DFT results

Formula & Symmetry & Theory & Result \\
\hline
FeCo$_4$ & I4/m, No. 87 & r²SCAN & imaginary part of the interband dielectric function at 0.5 eV 68; imaginary part of the interband dielectric function at 0.75 eV 27; imaginary part of the interband dielectric function at 1 eV 16; imaginary part of the interband dielectric function at 1.25 eV 8.3; imaginary part of the interband dielectric function at 1.5 eV 8.2; imaginary part of the interband dielectric function at 2 eV 12 \\
Sc3Pt4Ge4 & Immm & r²SCAN & unscreened plasma frequency 2.82 eV; v$_F$,rms 3.94 ×10⁵ m/s; ρ$_0$ × λ 26.8 ×10⁻¹⁶ Ω m²; minimum plasma energy ħω_p 2.08 eV; maximum Drude plasma frequency 3.48 eV; electrical resistivity times electron mean free path (ρ·λ) for transport along the best axis 20.0 ×10⁻¹⁶ Ω m² \\
ZrBi3 & Cmcm & r²SCAN+rVV10 & Zr 4d contribution to N(E$_F$) in states per eV per Zr atom 0.64; Bi 6s contribution to N(E$_F$) in states per eV per Bi atom 0.036; Bi 6p contribution to N(E$_F$) in states per eV per Bi atom 0.32 \\
Cu$_3$Mn$_4$S$_8$ & Cm, No. 8 & r²SCAN & relative change in magnetic moment per unit volumetric strain, (dM/M)/(dV/V) 0.50; bulk modulus of elasticity 65.9 GPa \\
SrCu$_2$In & R-3m, No. 166 & r²SCAN & imaginary part of the interband dielectric function at 0.5 eV 18; imaginary part of the interband dielectric function at 0.75 eV 15; imaginary part of the interband dielectric function at 1 eV 16; imaginary part of the interband dielectric function at 1.25 eV 20; imaginary part of the interband dielectric function at 1.5 eV 12; imaginary part of the interband dielectric function at 2 eV 5.7 \\
BaNiPdO$_4$ & Imma, No. 74 & r²SCAN+U & site-averaged Ni spin moment (incl. induced contributions) 2 Bohr magnetons \\
Mg$_3$Ga$_2$ & Immm, No. 71 & r²SCAN & formation energy per atom -0.13 eV atom⁻¹ \\
Ba$_5$Ga$_2$Sn$_5$ & C2/m, No. 12 & r²SCAN & avg. Bader charge (Ba) 1.22 e; avg. Bader charge (Ga) -0.47 e; avg. Bader charge (Sn) -1.03 e \\
Rb$_2$SnI$_2$Br$_2$ & I4/mmm, No. 139 & r²SCAN+rVV10 & shortest Sn–Br distance 2.86 Å; shortest Sn–I distance 3.14 Å; shortest Rb–I distance 3.61 Å \\
BaAgAl & C2/m, No. 12 & r²SCAN & bulk modulus K 36 GPa \\
Sr$_2$NiWO$_6$ & C2/m, No. 12 & r²SCAN+U & electron effective mass m$_e$* at 19° from the (001) normal 2.8 m0; electron effective mass along b 3.2 m0; electron effective mass at 19° from the a axis 3.5 m0 \\
SrAgAu$_2$Ga & I-4m2, No. 119 & r²SCAN & imaginary part of the interband dielectric function at 3 eV 4.9; imaginary part of the interband dielectric function at 5 eV 4.9 \\
Cu$_2$SiS$_3$ & Imm2, No. 44 & r²SCAN & bulk modulus K 89 GPa \\
Tl$_2$PbS$_3$ & Immm, No. 71 & HSE06 & bandgap calculated with spin–orbit coupling (SOC) 0.00 eV \\
DyCdInCl$_6$ & P-31c, No. 163 & r²SCAN+rVV10 shifted to the HSE06 gap & n$_∞$ 1.85; high-frequency dielectric constant 3.42; RI at 589 nm 1.90; Δn (long-wavelength limit) 0.004; birefringence (λ = 589 nm) 0.003; Abbe number 22 \\
CaInAl & P-6m2, No. 187 & r²SCAN & ρλ product along the least favorable axis 17.0 ×10⁻¹⁶ Ω m² \\